DFT results

Formula, Symmetry, Case, Functional, Remark, Result
ordered Na₀.₅Li₀.₅BeAs, P3̄m1, "(112̄0) surface, 5.7 Å thick", sX-LDA, -, conduction band minimum below the vacuum level 3.48 eV
cubic perovskite SrFeO₃, -, "P-for-O substitution (P(O)), 1 in every 24 substituted", DFT (PBEsol), -, D(E) averaged from about 0.4 eV below to about 0.4 eV above E_F 0.337 states/eV per atom; total magnetic moment per cell 26.56 μB; largest local magnetic moment (spin contribution) 3.134 μB
In₇N₃P₃As, Cm, "Si-for-P substitution (Si(P)) (site 1 of 3), 1 in every 6 substituted", PET-OMAD-S (machine-learned potential), -, substitution energy 1.56 eV
FeSN, Pmn2₁, -, DFT (LDA), -, net magnetic moment μ 0.27 μB per atom
Hf2FeIr2CuGa2, P-4m2, -, MACE-MPA-0 (machine-learned potential), -, enthalpy of formation -0.57 eV per atom
InAl₂BAs₄, R3m, "neutral B on the As site (B(As)) (next to 3 Al and 1 In), 32-site supercell, all Δμ = 0 relative to the elemental phases", MACE-MPA-0 (machine-learned potential), -, formation energy E_f 2.24 eV
Fe₂Bi₅O₁₂, P1̄, "Se-for-O substitution (Se(O)) (site 3 of 4), 1 in every 24 substituted", hybrid DFT (HSE06), not the ground state; doubtful: it includes the strain energy of another functional's geometry, substitution energy 1.09 eV
LuCu₂Si₂, I4/mmm, "neutral vacant Si site (Va(Si)), 25-site supercell, all Δμ = 0 relative to the elemental phases", r2SCAN-L, doubtful: it includes the strain energy of another functional's geometry, formation energy E_f 1.72 eV
VMoS₃Se, Cm, -, r2SCAN+D3(BJ), -, cell parameter a 5.557 Å; unit-cell parameter b 3.208 Å; lattice parameter c 12.36 Å; ρ_calc 4.909 g/cm³; mean nearest-neighbour (NN) spacing 2.399 Å; mean interatomic distance between vanadium and its 6 nearest neighbouring atoms 2.362 Å
Sc2ZrO, Cmmm, -, DFT (LDA), -, mean atomic volume 16.5 Å³/atom
ordered K₀.₅Na₁.₅O, Imma, -, hybrid DFT (HSE06), -, "energy of mixing ΔE_mix (reference states: K₂O and Na₂O, both in space group P42/mnm) 26.52 meV atom⁻¹"
SiSn, Pmna, -, SevenNet-l3i5 (machine-learned potential), -, enthalpy of formation 0.12 eV per atom
ordered Ta₁.₅Nb₀.₅Mo, P4/mmm, "(110) surface, 6.8 Å thick", hybrid DFT (HSE06), doubtful, D(E) averaged from about 0.2 eV below to about 0.2 eV above E_F 0.801 states/eV per atom
Ag4Zn5, I4/mmm, "(100) surface, 12.4 Å film", OFR2, -, electron work function 4.12 eV
ordered Mg₀.₂Cd₀.₄Hg₀.₄Te, Cm, "Au-for-Cd substitution (Au(Cd)) (site 2 of 2), 1 in every 6 substituted", DFT (r2SCAN), -, cell parameter a 15.32 Å; unit-cell parameter b 4.625 Å; lattice parameter c 11.26 Å; avg. dopant–NN distance (4 neighbors) 2.730 Å; relative change in volume per atom -1.173 %
RbCaCO₃F, P6̄m2, -, SevenNet-0 (machine-learned potential), -, "elastic stiffness coefficient c44 19.57 GPa; isotropic Poisson ratio (VRH) 0.295; speed of sound (longitudinal, polycrystalline) 5.049 km/s; v_t (polycrystal) 2.721 km/s; θ_D from elastic constants 361.5 K"
CaAgAl₆, P4/mmm, "neutral Ag on the Ca site (Ag(Ca)), 32-site supercell, all Δμ = 0 relative to the elemental phases", hybrid DFT (HSE06), doubtful: it includes the strain energy of another functional's geometry, formation energy E_f 2.58 eV
SrCaAuZn, Amm2, "(010) surface, 4.3 Å film", DFT (PBEsol), -, computed E_gap 0.00 eV
SmOF, Pnma, "(001) surface, 6.8 Å thick", DFT (r2SCAN), doubtful: the cell isn't fully relaxed, conduction band minimum below the vacuum level 4.41 eV
Fe₅Ni₃B₄, Amm2, "neutral vacant Fe site (Va(Fe)) (site 1 of 4), 36-site supercell, all Δμ = 0 relative to the elemental phases", hybrid DFT (HSE06), doubtful: it includes the strain energy of another functional's geometry, formation energy E_f 1.30 eV
ordered Ta₀.₅Nb₀.₅N, P321, "C-for-N substitution (C(N)) (next to 2 Nb and 3 Ta), 1 in every 18 substituted", DFT (r2SCAN), -, cell parameter a 5.216 Å; lattice parameter c 5.822 Å; avg. dopant–NN distance (5 neighbors) 2.146 Å; relative change in volume per atom 0.272 %
LaY₅Al₄, P4/mmm, "(110) surface, 7.5 Å thick", hybrid DFT (HSE06), doubtful: the cell's symmetry or starting geometry may have kept it from a lower structure, D(E) averaged from about 0.2 eV below to about 0.2 eV above E_F 0.934 states/eV per atom
Ti₂Nb₃N₅, I4/mmm, -, hybrid DFT (HSE06), doubtful: it includes the strain energy of another functional's geometry, enthalpy of formation -1.36 eV per atom
InAlTe₃, P2₁/c, "(010) surface, 12.2 Å thick", DFT (r2SCAN), -, computed minimum direct band gap 1.180 eV